First-principles data

Crystal & Space group & Case & Theory & Remark & Result \\
\hline
monoclinic HfO$_2$ & P2$_1$/c & fluorine-on-oxygen substitution complexed with a nitrogen-on-oxygen substitution, most favourable atomic arrangement for each defect charge & DFT-r2SCAN & the pair may not be bound; the supercell may bias an open shell's anisotropy; not checked against measurements & lowest principal value of the defect elastic dipole, q = +3, Fermi energy at the valence-band maximum (expansion positive) -1.9 eV; second-largest principal value of the elastic dipole tensor P$_{ij}$ at q = +3 with the Fermi level at the valence band edge (positive sign for expansion) 9.6 eV; elastic dipole tensor, max. principal value (q = +3, E$_F$ at VBM, > 0 for expansion) 12.3 eV \\
wurtzite AlN & P6$_3$mc & zirconium-on-aluminum substitution complexed with an aluminum monovacancy, at the energy minimum of the migration path & DFT-HSE06 & a rival form or path lies close; not checked against measurements & lowest principal value of the defect elastic dipole, q = -2, Fermi energy at the valence-band maximum (expansion positive) -11.4 eV; second-largest principal value of the elastic dipole tensor P$_{ij}$ at q = -2 with the Fermi level at the valence band edge (positive sign for expansion) 28.3 eV; elastic dipole tensor, max. principal value (q = -2, E$_F$ at VBM, > 0 for expansion) 30.9 eV \\
periclase (MgO) & - & sulfur-on-oxygen substitution, most favourable atomic arrangement for each defect charge & DFT-HSE06 & not checked against measurements & lowest principal value of the defect elastic dipole, q = +2, Fermi energy at the valence-band maximum (expansion positive) 12.3 eV; second-largest principal value of the elastic dipole tensor P$_{ij}$ at q = +2 with the Fermi level at the valence band edge (positive sign for expansion) 20.9 eV; elastic dipole tensor, max. principal value (q = +2, E$_F$ at VBM, > 0 for expansion) 33.1 eV \\
rock-salt TiN & Fm-3m & In on Ti's site next to a vacancy of Ti, in the lowest form on its migration path & DFT-PBEsol & a rival form or path lies close; not checked against measurements & lowest principal value of the force dipole tensor (positive when it dilates the crystal) 6.1 eV; P$_2$, elastic dipole tensor eigenvalue with P$_1$ ≤ P$_2$ ≤ P$_3$ (positive for expansion) 6.3 eV; maximum eigenvalue of the elastic dipole tensor P$_{ij}$ (positive = expansive) 9.1 eV \\
C54 TiSi$_2$ & - & phosphorus-on-silicon substitution complexed with a silicon monovacancy, at the energy minimum of the migration path & RPBE & a rival form or path lies close; not checked against measurements & lowest principal value of the force dipole tensor (positive when it dilates the crystal) -3.4 eV; P$_2$, elastic dipole tensor eigenvalue with P$_1$ ≤ P$_2$ ≤ P$_3$ (positive for expansion) -2.2 eV; maximum eigenvalue of the elastic dipole tensor P$_{ij}$ (positive = expansive) -1.3 eV \\
α-quartz SiO$_2$ & P3$_2$21 & palladium-on-silicon substitution, most favourable atomic arrangement for each defect charge & HSEsol & the spin is unsure; the supercell may bias an open shell's anisotropy; not checked against measurements & lowest eigenvalue of the elastic dipole tensor in charge state 0 (positive for lattice expansion) -6.2 eV; median of the three elastic dipole tensor eigenvalues for the defect with charge 0 (positive when the crystal tends to expand) 3.3 eV; largest principal value of the elastic dipole tensor in charge state 0 (positive for lattice expansion) 6.6 eV \\
face-centered cubic Ir & - & palladium–vacancy pair, at the energy minimum of the migration path & DFT-PBEsol & this method missed its lab check & lowest principal value of the force dipole tensor (positive when it dilates the crystal) -11.9 eV; P$_2$, elastic dipole tensor eigenvalue with P$_1$ ≤ P$_2$ ≤ P$_3$ (positive for expansion) -11.7 eV; maximum eigenvalue of the elastic dipole tensor P$_{ij}$ (positive = expansive) -11.1 eV \\
α-GaN & - & ruthenium-on-gallium substitution, most favourable atomic arrangement for each defect charge & DD-r2SCAN & not checked against measurements & lowest principal value of the defect elastic dipole, q = +1, Fermi energy at the valence-band maximum (expansion positive) 0.7 eV; second-largest principal value of the elastic dipole tensor P$_{ij}$ at q = +1 with the Fermi level at the valence band edge (positive sign for expansion) 5.2 eV; elastic dipole tensor, max. principal value (q = +1, E$_F$ at VBM, > 0 for expansion) 5.2 eV \\
3C-SiC & - & lanthanum interstitial, at the energy minimum of the migration path & DFT-r2SCAN & not checked against measurements & lowest principal value of the defect elastic dipole, q = +3, Fermi energy at the valence-band maximum (expansion positive) 23.2 eV; second-largest principal value of the elastic dipole tensor P$_{ij}$ at q = +3 with the Fermi level at the valence band edge (positive sign for expansion) 41.7 eV; elastic dipole tensor, max. principal value (q = +3, E$_F$ at VBM, > 0 for expansion) 45.2 eV \\
theta-CuAl2 & I4/mcm & Li on Cu's site & DFT-PBEsol & not checked against measurements & lowest principal value of the force dipole tensor (positive when it dilates the crystal) 0.6 eV; P$_2$, elastic dipole tensor eigenvalue with P$_1$ ≤ P$_2$ ≤ P$_3$ (positive for expansion) 1.6 eV; maximum eigenvalue of the elastic dipole tensor P$_{ij}$ (positive = expansive) 1.6 eV \\
beta-Si$_3$N$_4$ & - & boron interstitial, at the energy minimum of the migration path & DFT-HSE06 & not checked against measurements & lowest principal value of the defect elastic dipole, q = +1, Fermi energy at the valence-band maximum (expansion positive) 3.7 eV; second-largest principal value of the elastic dipole tensor P$_{ij}$ at q = +1 with the Fermi level at the valence band edge (positive sign for expansion) 5.7 eV; elastic dipole tensor, max. principal value (q = +1, E$_F$ at VBM, > 0 for expansion) 21.1 eV \\
wurtzite BeO & - & fluorine-on-oxygen substitution complexed with a hydrogen interstitial, most favourable atomic arrangement for each defect charge & DFT-r2SCAN & not checked against measurements & lowest eigenvalue of the elastic dipole tensor in charge state 0 (positive for lattice expansion) 7.0 eV; median of the three elastic dipole tensor eigenvalues for the defect with charge 0 (positive when the crystal tends to expand) 9.5 eV; largest principal value of the elastic dipole tensor in charge state 0 (positive for lattice expansion) 16.9 eV \\